Calculated properties

| Compound | Space group | Case | Theory | Remark | Result |
|---|---|---|---|---|---|
| Cu at the coincidence boundary between Ru (0001) and trigonal α-quartz SiO2 (0001) terminated by O | - | one solute per 0.82 nm² of interface, lattice-matched at 13:4 surface cells with a 13.9° twist, mismatch strain of -0.9% and -0.9% taken up by SiO2 | RPBE | the same calculation in r2SCAN missed its lab check; an idealized interface, with no sites tried inside the SiO2; the fracture surfaces are metastable; the bare oxygen-rich face may have a lower form | Rice-Wang change in the work of separation per solute atom (negative if embrittling) (solute on the Ru fracture surface) -0.10 eV |
| GaAs | F-43m | Si on As's site at the As core of the 90° Shockley partial, Burgers vector 1/6⟨112⟩, line along ⟨110⟩, glide plane (111), core structure: glide set, with the double-period reconstruction, one defect per 16.0 Å of line | dielectric-dependent r2SCAN hybrid on r2SCAN geometries | the same calculation in r2SCAN missed its lab check in Si; includes the potential of a charged line, which depends on the cell | binding energy to the dislocation (positive if they attract, charge -1) 0.94 eV |
| one W atom on free-standing pristine monolayer h-BN | - | where it lands, in a periodic sheet of 72 atoms | r2SCAN+rVV10 | - | highest filled level relative to the vacuum (on the atom's side) -3.88 eV; lowest empty level relative to the vacuum (on the atom's side) -1.95 eV |
| pristine Ru(0001) | - | C atom (bonded to 2 O and C, and to Ru of the surface) of intact adsorbed CF3COOH, surface coverage 0.99 nm⁻² | r2SCAN ΔSCF on r2SCAN+rVV10 geometries | not checked against measurements | core-level C 1s binding-energy shift (relative to C bonded to 2 O and C in gaseous CF3COOH, after adding the adsorbate-free surface's work function) -5.12 eV; initial-state part of the C 1s shift (relative to C bonded to 2 O and C in gaseous CF3COOH, after adding the adsorbate-free surface's work function) -1.05 eV; final-state (screening) part of the C 1s shift (relative to C bonded to 2 O and C in gaseous CF3COOH, after adding the adsorbate-free surface's work function) -4.07 eV |
| HF adsorbate on Si(110) with a complete Si–H termination layer | - | not dissociated, surface concentration 0.80E14 cm-2 | ωB97M-V//r2SCAN+rVV10 | not checked against measurements | adsorption energy (negative if bound) -0.12 eV |
| AlCl3 adsorption on GaN(10-10) bearing Ga–NH2 and N–H terminations, one per top atom | - | not dissociated, surface concentration 1.01E14 cm-2 | ωB97M-V//r2SCAN+rVV10 | not checked against measurements | adsorption energy (against half a free Al2Cl6 molecule) -2.15 eV |
| gas-phase dissociative ionization e⁻ + HfF4(NCMe) → HfF3(NCMe)⁺ + F + 2 e⁻ | - | NCMe: acetonitrile | r2SCAN-D4//ωB97X-D3(BJ) | not checked against measurements | thermochemical threshold energy at 0 K 12.34 eV |
| reactant complex of the gas-phase ligand exchange Ir(acac)(CO)2 + BH3 → IrH(CO)2 + BH2OC(CH3)(CHC(CH3)(O)) | - | singlet; acac: acetylacetonate | ωB97X-D3(BJ) | - | B-O distance (bond that the reaction forms) 3.21 Å; B-O Mayer bond order (bond that the reaction forms) 0.00 |
| the reaction cyclo[CH(CH2CH3)CH2CH2CH2CH2]* → cyclo[C(CH2CH3)CH2CH2CH2CH2]* + H* on Ni(111) | - | - | rev-vdW-DF2 | not checked against measurements | reaction energy (each species adsorbed separately) 0.45 eV |
| a-InGaZnO (In:Ga:Zn = 1:1:2) | - | Ga atom (bonded to 5 O at 1.89 to 2.02 Å), no defects, quench #4 | HSE06 on r2SCAN geometries | such values missed their lab check; a learned potential made the glass | quadrupole coupling C_Q of ⁷¹Ga -24.5 MHz |
| oxygen-deficient ferroelectric o-phase Hf0.5Zr0.5O2 (Pca2_1), uncompensated, O-site vacancy fraction 1.56% | - | (001) layer strained biaxially by -2%, random alloy modelled by a single Hf16Zr16O63 SQS, no domain walls, long axis as 1 and polarization direction as 3, fluorite taken as the nonpolar reference | r2SCAN meta-GGA | not checked against measurements | elastic constant C44 95 GPa; elastic constant C55 101 GPa; elastic constant C66 149 GPa |
| m-HfO2 | - | Mn(Hf), charge +1, spin 2, about C1 symmetry, nucleus: O with 1 Mn at 2.07 Å and 3 Hf at 2.20 to 2.54 Å, 2.07 Å from the atom with the most spin | r2SCAN on HSE06 geometries | the ground state is unsure; in a test radical the isotropic part was over 25% off the all-electron value | isotropic ¹⁷O hyperfine coupling a -5.40 MHz; axial ¹⁷O hyperfine coupling b (A∥ = a + 2b) -4.23 MHz |